DFT results

* Hf-N cleavage by aqueous OH⁻ etchant on surface-oxidized Hf nitride (surface cluster model Hf(OH)3-NHHf(OH)3), reactants plus 3 explicit H2O, etchant conc. 1 M, hydrolysis route: PBE0-D3(BJ)/SMD//B3LYP-D4 (remark: this method missed its lab check; the metal has fewer neighbors than in many solids, so may react far more easily than its film; the metal may hold too few waters; ωB97M-V's barriers on metals are below measured ones; forms with a further bridge, which can be much lower, were left out) largest free energy barrier at 25 °C measured from the reactants or any preceding minimum 41.5 kJ mol⁻¹, per-bond log10 TST rate (rate in s⁻¹) for 1 M etchant at T = 25 °C 5.5
* H3PO4-assisted hydrolysis of the Si–N bond in the silicon nitride cluster model Si(NH2)3-NHSiH3 in aqueous solution, 3 extra explicit H2O, [etchant] = 1 M, associative alternative to the lowest pathway found: r2SCAN-D4/SMD//B3LYP-D4 (remark: this method missed its lab check; ωB97M-V's Si-N barriers are far below those from measured etch rates) largest free energy barrier at 25 °C measured from the reactants or any preceding minimum 71.6 kJ mol⁻¹
* aqueous-phase hydrolysis of the Si-C linkage by H3O⁺ in the Si(OSiH3)(OH)2-CH3 cluster representing a low-κ organosilicate dielectric, plus 3 explicit H2O, etchant conc. 1 M, proceeding directly with no adduct on a path other than the lowest found: LC-ωPBE-D3(BJ)/SMD//B3LYP-D4 (remark: this method missed its lab check; probably too high, as the hydronium must stay beside the bond) largest free energy barrier at 25 °C measured from the reactants or any preceding minimum 188.6 kJ mol⁻¹
* Nb–N bond scission in NbO(OH)2-NHNbO(OH)2 (oxidized Nb nitride surface cluster) by aqueous HF in the presence of H3O⁺, pathway with the new ligand coordinating to the metal first, 3 additional explicit waters, preformed etchant complex at 1 mol/L: LC-ωPBE-D3(BJ)/SMD//B3LYP-D4 (remark: this method missed its lab check; the metal has fewer neighbors than in many solids, so may react far more easily than its film; the metal may hold too few waters; ωB97M-V's barriers on metals are below measured ones; forms with a further bridge, which can be much lower, were left out) largest free energy barrier at 25 °C measured from the reactants or any preceding minimum 44.7 kJ mol⁻¹, log10 of the reaction rate per bond in 1/s from the Eyring equation at 25 °C with the preassociated etchant complex at 1 M 5.0
* aqueous cleavage of the Sn-O bond of Sn(OH)3-OIn(OH)2(H2O) (a cluster model of an oxide of In, Ga, Zn or Sn, such as IGZO or ITO) by HF with H3O⁺, 3 additional explicit water molecules, 1 M pre-associated etchant, alternative to the lowest pathway found, incoming group binds to the metal first: LC-ωPBE-D3(BJ)/SMD//B3LYP-D4 (remark: this method missed its lab check; the metal has fewer neighbors than in many solids, so may react far more easily than its film; the metal may hold too few waters; ωB97M-V's barriers on metals are below measured ones; forms with a further bridge, which can be much lower, were left out) largest free energy barrier at 25 °C measured from the reactants or any preceding minimum 57.5 kJ mol⁻¹
* the aqueous oxidation of the Si-Si bond of Si(GeH3)2(OH)-SiH3 (a cluster model of SiGe) by H2O2, 3 further explicit waters, etchant at 1 mol/L, multistep oxidation: ωB97M-V/SMD//B3LYP-D4 (remark: this method missed its lab check) largest free energy barrier at 25 °C measured from the reactants or any preceding minimum 113.4 kJ mol⁻¹, per-bond log10 TST rate (rate in s⁻¹) for 1 M etchant at T = 25 °C -7.1, per-bond log_10(k_TST/L mol⁻¹ s⁻¹) at 25 °C in the dilute limit -7.1
* aqueous cleavage of the Si-H bond of Si(OH)-H on an edge of a ten-atom cage cut from silicon and capped with H, as on a (100) face (a cluster model of silicon) by OH⁻, explicit solvation by 3 further H2O, 1 mol dm⁻³ etchant, by an associative mechanism: r2SCAN-D4/SMD//B3LYP-D4 (remark: this method missed its lab check) largest free energy barrier at 25 °C measured from the reactants or any preceding minimum 69.4 kJ mol⁻¹, per-bond log10 TST rate (rate in s⁻¹) for 1 M etchant at T = 25 °C 0.6
* the aqueous cleavage of the Si-N bond of Si(CH3)(NH2)2-NHSiH3 (a cluster model of SiCN) by HF2⁻, 3 further explicit waters, etchant at 1 mol/L, associative path: ωB97M-V/C-PCM//B3LYP-D4 (remark: this method missed its lab check; probably overstates the barrier, as another protonated group would leave first; ωB97M-V's Si-N barriers are far below those from measured etch rates) largest free energy barrier at 25 °C measured from the reactants or any preceding minimum 72.2 kJ mol⁻¹, per-bond log10 TST rate (rate in s⁻¹) for 1 M etchant at T = 25 °C 0.1